DFT results

| Crystal | Space group | System | Method | Remark | Result |
|---|---|---|---|---|---|
| aqueous hydrolysis of the silicon model compound Si(SiH₃)₂(OH)-SiH₃ at the Si-Si bond | - | 6 further explicit waters, in pure water, associative path | B3LYP-D4/C-PCM | this method missed its lab check | free-energy increase ΔG at 25 °C between the two states identified by ωB97M-V as setting the barrier 101.6 kJ mol⁻¹ |
| atomic Cl adsorbed on aminated monoclinic HfO2(001), with 3.8 bridging NH2 and 3.8 bridging OH per nm² | - | coverage 0.95 per nm² | r2SCAN+rVV10 | the surface is metastable, as it has a lower form | shortest adsorbate–surface Cl–Hf distance 2.60 Å |
| NiSi₂ | - | (223) face, fluorite structure, unreconstructed, terrace ending in a whole Si-Ni-Si layer, vicinal to (111), third lowest-energy edge termination in PBEsol at midway chemical potentials, whose least coordinated atom is Ni with 4 neighbours, with 1 fewer Si atom per period than the crystal and its terraces would have | RPBE on rescaled PBEsol geometries | not checked against measurements | work function φ 4.4 eV |
| amorphous GaZnO_x (Ga/Zn = 1/1) | - | Zn atom (bonded to 4 O; 2.27 Å from the defect) at interstitial H (charge -1; as a hydroxyl; nearest metals Zn at 2.3 Å, Ga at 2.3 Å, Ga at 2.5 Å, Ga at 3.2 Å and Zn at 3.3 Å) | r2SCAN meta-GGA | not checked against measurements; a learned potential made the glass; it may ionize in a larger cell; metals trap two of the electrons, and in HSE06 such forms are almost never as stable as charge +1; includes a lasting rearrangement of the glass; without the cell's charged background, about 0.2 eV higher per unit of positive charge; with the core hole its sign may differ | initial-state Zn 1s core-level binding energy shift relative to the Zn average in the defect-free film -0.01 eV; initial-state ΔBE(Zn 1s) vs. the same atom without the defect 0.73 eV |
| GaP | - | tungsten-for-gallium substitution | HSE06 hybrid DFT | - | zero-phonon energy for electron capture at a centre of charge +1 1.23 eV; relaxation energy E_rel (electron capture, initial charge +1) 0.09 eV; free-to-bound emission peak (radiative electron capture, initial q = +1) 1.14 eV; luminescence band width at 300 K for capture of an electron by the defect with charge +1 0.16 eV |
| hcp Cs | - | r2SCAN structure | LAK + Boltzmann transport with a constant relaxation time | the same calculation in r2SCAN missed its lab check on Hall coefficients for a constant mean free path | low-field ordinary Hall constant at 295 K for a field applied along the a direction (positive if hole-like) -7.67 ×10⁻¹⁰ m³/C; ordinary part of the weak-field Hall coefficient at 295 K for H//c (R_H < 0 if electron-like) -7.20 ×10⁻¹⁰ m³/C; direction-averaged ordinary low-field Hall coefficient R_H at 295 K (negative for electrons) -7.51 ×10⁻¹⁰ m³/C |
| RuCl₂(CO)₃ on Ru/Si-terminated RuSi(110) (CsCl prototype) | - | - | rev-vdW-DF2 | this method missed its lab check on binding energies | adsorption free energy in the harmonic approximation at 200 °C and 10 Pa -1.72 eV; adsorption free energy in the harmonic approximation at 300 °C and 10 Pa -1.43 eV; adsorption free energy in the harmonic approximation at 400 °C and 10 Pa -1.14 eV |
| gas-phase reaction BiCl2Br → BiCl2 + Br | - | - | r2SCAN-D4//PBE0-D3(BJ) | not checked against measurements | bond-breaking enthalpy at 298 K 256.4 kJ mol⁻¹ |
| pristine molybdenum (110) substrate | - | surface Mo atom (bonded to H and 10 Mo, and to S of the adsorbate; 0.1 Å above the adsorbate-free surface's top heavy atom) beside reacted HexSH (split into C6H13S (on Mo) and H (on Mo)), coverage 0.89 per nm² | r2SCAN ΔSCF on r2SCAN+rVV10 geometries | its lab check passed, but had no case like this; other products may be lower | Mo 3d5/2 core-level binding energy relative to E_F (calibrated against one experimental peak) 227.88 eV; ΔE_B(Mo 3d5/2) relative to the substrate line -0.02 eV; Mo 3d5/2 initial-state shift vs. the substrate line 0.08 eV; Mo 3d5/2 core-level shift from the substrate line (final-state part only) -0.10 eV |
| CH₃CHC(O)CHCCHCHCH* → CH₃CHC(O)CHCCHCHC* + H* on Ru(0001) | - | - | RPBE//rev-vdW-DF2 | not checked against measurements | energy change of the surface reaction, each species adsorbed on its own -0.26 eV |
| second transition state in the aqueous oxidation of the Si-Ge bond of Si(GeH3)2(OH)-GeH3 (a cluster model of SiGe) by HO2⁻ | - | 3 further explicit waters, etchant at 1 mol/L, multistep oxidation; at this point: Ge-O forms, Si-Ge breaks, O-O breaks and H transfer | B3LYP-D4/C-PCM | - | Si–Ge distance to the leaving group 2.600 Å; absolute value of the imaginary frequency 403 cm⁻¹ |
| (2×1)-reconstructed Si₀.₅Ge₀.₅(100) with each dimer atom capped by a single H | - | C atom (in CH3; bonded to 3 H, and to Si of the surface) of reacted AlMe3 (split into C2H6Al (on Ge) and CH3 (on Si)), coverage 0.82 per nm² | PBEsol ΔSCF on r2SCAN+rVV10 geometries | its lab check passed, but had no case like this; one random arrangement of the alloy; other products may be lower | C 1s core-electron binding energy (CEBE) from the adsorbate-free substrate's vacuum level on a scale anchored to one measured line 288.82 eV |
| amorphous SiO₂ with a methylated surface, used as a model of SiOCH, having 2.8 Si-CH₃ and 1.4 OH per square nanometer | - | inhibitor layer of CF3COOH (bound by CF3COOH + OH* → C2O2F3* + H2O), 1.45 nm² cell | HSE06-D3(BJ)//r2SCAN+rVV10 | r2SCAN+rVV10 missed its lab check on layers' densities and losses; another form might fill its gaps; one patch of a glass that a learned potential made; the slab may have a lower form; this layer may not form | full-layer coverage, until sites run out or further molecules gain over 0.5 eV less than the first 0.7 molecules per nm² |
| HCl/C54-TiSi₂(111) (Si termination, Cl precoverage 10.3 nm⁻²) | - | 1.36 nm² cell | rev-vdW-DF2 | the surface itself rearranges; the layer rearranges into a lower form than its reference; an adsorbed state may be short-lived; the layer has a lower arrangement that the search missed; may include a further rebuilding of the surface | total net Bader charge summed over the adsorbate atoms -0.02 e; adsorption-induced work function change 0.18 eV; highest-frequency harmonic mode of the adsorbate 2689 cm⁻¹ |
| NiSi | Pnma, orthorhombic | cleavage fracture on (001) planes, MnP-type structure, axes b < a < c, cut between atomic planes 0.93 Å apart, with Si outermost on both sides, reconstructed in a cell of 5.11 × 6.69 Å | r2SCAN meta-GGA | not checked against measurements | relaxed work of separation W_sep for the lowest-energy structure found with r2SCAN (both surfaces combined) 3.85 J/m² |
| wurtzite AlN doped with Mg on 12.5% of cation sites and charge-compensated by vacancies on 4.17% of the N sites | - | stress-free, one quasi-random Al42Mg6N46 cell | GGA-PBEsol | the same calculation in r2SCAN+rVV10 missed its lab check | ε_∞ perpendicular to c 4.94; ε∞ (E ∥ c) 5.33 |